Calculated properties

Crystal & Symmetry & System & Method & Remark & Result \\
\hline
BaSc$_{2}$Si$_{3}$O$_{10}$ & P2$_{1}$/m, monoclinic & vanadium-on-Sc substitution & r²SCAN with HSE06 band edges & further charges may be stable & emission width at 300 K (electron capture at charge +1) 0.75 eV \\
Sm$_{3}$Au$_{3}$Bi$_{4}$ & I$\bar{4}$3d, cubic & Ba-on-Au substitution (Ba$_\text{Au}$) & r²SCAN+rVV10 with HSE06 band edges & 4f levels left out & transition level above valence band (+1/-1) 0.65 eV; transition level below conduction band (+1/-1) 0.12 eV \\
cubic rubidium manganese trichloride & - & (211) surface, half a layer of Cl termination above RbMnCl & r²SCAN+U & - & outer atoms move out from slab middle (Cl) 0.50 Å \\
MnSeO$_{4}$ (manganese selenate) & Pnma, orthorhombic & neutral O-site vacancy (V$_\text{O}$), lattice site 8d, (x, y, z) = (0.13, 0.05, 0.34), μ_O at the O-rich limit & r²SCAN+U & - & defect formation energy 1.17 eV \\
Sr$_{3}$AlP$_{3}$ & Cmce, orthorhombic & Al self-interstitial (Al$_\text{i}$), growth conditions giving the lowest defect formation energy & r²SCAN+rVV10 with HSE06 band edges & - & formation energy with Fermi level at valence band top (charge +3) -1.28 eV; formation energy with Fermi level at valence band top (charge +1) 1.24 eV \\
Ir & Fm-3m & Sn migration by the vacancy mechanism, fcc, on Ir's site, paired with a vacancy of Ir & DFT (r2SCAN) & - & migration barrier (in all three dimensions) 2.92 eV; top of the highest hop in which the guest moves 0.80 eV; activation energy of diffusion 4.05 eV; vacancy formation energy 1.58 eV; solute-vacancy binding energy (positive if they attract) 0.45 eV \\
AlF$_{3}$ (aluminum fluoride) & Pm$\bar{3}$m, cubic & (210) surface, half a layer of AlF$_{2}$ termination above F & DFT (r2SCAN) & - & surface energy 0.94 J/m² \\
CdPtGeO5 & C2/c & Ho on Cd's site & r²SCAN with HSE06 band edges & further charges may be stable; 4f levels left out & transition level above valence band (+1/0) 1.75 eV; transition level below conduction band (+1/0) 0.61 eV \\
Mo$_{0.5}$V$_{0.5}$P$_{4}$ & C2/c, monoclinic & chemically disordered alloy & DFT (r2SCAN) & - & mixing energy 0.2 meV/atom; interaction parameter 0.003 eV per shared site; net spin moment 0.00 μB/atom; density 4.01 g/cm³; volume above Vegard's law -0.6 % \\
CdInAsS & R3m & In vacancy & hybrid DFT (HSE06) & further charges may be stable & transition level above valence band (+1/0) 0.91 eV; transition level below conduction band (+1/0) 0.00 eV \\
Ga$_{2}$VO$_{4}$ & Imma, orthorhombic & (101) surface, Ga termination above 4 O & DFT (r2SCAN) & - & work function 3.80 eV \\
Zn$_{2}$NiO$_{4}$ & Imma, orthorhombic & (101) surface, half a layer of Zn termination above Zn and 4 O & DFT (r2SCAN) & - & outer atoms move out from slab middle (Zn) -0.14 Å \\
InSb(P2O7)2 & Pna21 & neutral In vacancy, In-rich & DFT (r2SCAN) & - & unrelaxed formation energy 12.80 eV; change of net moment 3 μB \\
Pd$_{7}$Se$_{2}$ & P2$_{1}$/c, monoclinic & (100) surface, half a layer of Pd termination above Pd and Se & DFT (r2SCAN) & - & work function 4.82 eV \\
RbHfF5 & Cmce & Sr on Rb's site, in the growth that favours it most & r²SCAN with HSE06 band edges & further charges may be stable & formation energy with Fermi level in mid gap -1.43 eV \\
Be$_{2}$SnSiP$_{4}$ & I$\bar{4}$, tetragonal & (110) surface, BeSnP$_{2}$ termination above P, from the bulk band edges & DFT (r2SCAN) & - & electron affinity 4.22 eV \\
CuBSe$_{2}$ & Pna2$_{1}$, orthorhombic & Br-on-Se substitution (Br$_\text{Se}$), on the 4a site, fractional coordinates 0.06, 0.6, 0.66 & r²SCAN with HSE06 band edges & - & zero phonon line (hole capture at charge 0) 1.36 eV; relaxation energy (hole capture at charge 0) 0.15 eV; mean phonon energy (hole capture at charge 0) 39 meV; lower bound on the Huang Rhys factor (hole capture at charge 0) 3.8; classical barrier to nonradiative capture (hole capture at charge 0) 2.49 eV; emission peak if radiative (hole capture at charge 0) 1.21 eV \\
lanarkite-type dilead molybdate & - & (100) surface, O termination above Mo, from the bulk band edges & hybrid DFT (HSE06) & - & ionization potential 7.96 eV \\
Sr2Cu2ZnO2S2 & I4/mmm & (103) surface, ending in half a plane of ZnO over Sr, from the bulk band edges & hybrid DFT (HSE06) & - & ionization potential 3.97 eV \\
orthorhombic ZnInGaO$_4$ & Cmcm & samarium incorporated on the indium sublattice, at the defect's most favorable μ limit & r²SCAN with HSE06 band edges & - & formation energy with Fermi level at valence band top (charge 0) 0.74 eV \\
CsLiHgTe2 & I-4m2 & self-trapped electron & r²SCAN+rVV10 & no self-trapped carrier was found & trapping energy 0.00 eV \\
InAl3Sb4 & P-43m & Ce on In's site, in the growth that favours it most & r²SCAN+rVV10 with HSE06 band edges & - & formation energy with Fermi level in mid gap 2.55 eV \\
CdZn$_{4}$Te$_{4}$Se & Imm2, orthorhombic & (100) surface, CdZn$_{4}$Te$_{4}$Se termination above CdZn$_{4}$Te$_{4}$Se, from the bulk band edges & hybrid DFT (HSE06) & - & electron affinity 3.68 eV \\
hexagonal Pd2Ge & P-62m & dilute B solute on Ge's site & DFT (r2SCAN) & - & heat of solution at saturation 0.44 eV; change of volume -10.5 Å³ per solute atom \\
HfSiO4 & I41/amd & P on Si's site next to a vacancy of Hf & hybrid DFT (HSE06) & the host may rearrange around P_Si–v_Hf(+2); P_Si–v_Hf can rearrange into a lower defect & net spin moment (charge +2) 1 μB \\
Rb$_{2}$Se$_{2}$ & P$\bar{6}$2m, hexagonal & As-on-Se substitution (As$_\text{Se}$), 4h site at (1/3, 2/3, 0.2), under growth conditions most favorable to the defect & r²SCAN+rVV10 with HSE06 band edges & - & formation energy with Fermi level at valence band top (charge +1) 1.47 eV; formation energy with Fermi level at valence band top (charge 0) 2.01 eV; formation energy with Fermi level at valence band top (charge -1) 3.82 eV \\
ordered GaSb$_{0.75}$As$_{0.25}$ & P$\bar{4}$3m, cubic & Sb-site vacancy (V$_\text{Sb}$), growth conditions giving the lowest defect formation energy & r²SCAN+rVV10 with HSE06 band edges & - & formation energy with Fermi level in mid gap 2.73 eV \\
HfO$_{2}$ (hafnium oxide) & Pca2$_{1}$, orthorhombic & defect pair of a Sr-on-Hf substitution and a Mg-on-Hf substitution (Sr$_\text{Hf}$–Mg$_\text{Hf}$) & PBE0 & the host may rearrange around Mg_Hf–Sr_Hf(0); the host may rearrange around Mg_Hf(0) & binding energy (positive if they attract) (Mg_Hf(0) + Sr_Hf(0) → Mg_Hf–Sr_Hf(0)) 1.87 eV \\
wurtzite cadmium telluride & - & Y-on-Cd substitution (Y$_\text{Cd}$) & hybrid DFT (HSE06) & - & transition level above valence band (+1/0) 1.60 eV; transition level below conduction band (+1/0) 0.01 eV \\
Rb2Cu2TiS4 & P42/mcm & Co on Cu's site & r²SCAN with HSE06 band edges & further charges may be stable & unpaired electrons (charge +1) 3; unpaired electrons (charge 0) 2; unpaired electrons (charge -1) 1 \\
Sr$_{3}$Au$_{4}$Sb$_{2}$ & C2/m, monoclinic & (001) surface, Au termination above Sr and Sb & r²SCAN+rVV10 & - & surface energy 0.78 J/m² \\
anti-CdCl2-type diyttrium carbide & - & - & r²SCAN+rVV10 & - & net moment 0.10 μB per atom \\